DFT results

Q: What does SCAN+rVV10 give for zinc diarsenide [Pna2$_{1}$, #33]?
A: The formation energy is -0.2 eV per atom.
Experimentally, ZnAs2 (P21/c) has a formation enthalpy of -10 kcal/mol (298 K).

Q: What does DFT-LDA give for LiCu$_{2}$VSe$_{2}$S$_{2}$ [P2, #3] (remark: doubtful)?
A: The average ε$_{∞}$ is 6.595 and the n$_{avg}$ (long-wavelength limit, mean over directions) is 2.568.

Task: estimate the hybrid DFT (HSE06) result for Cs3AuI2 [Immm].
Answer: calculated bandgap energy 3.8 eV

Q: What does DFT (r2SCAN) give for BaBeAsH [P3m1, #156]?
A: The cell volume per atom is 19 Å3/atom.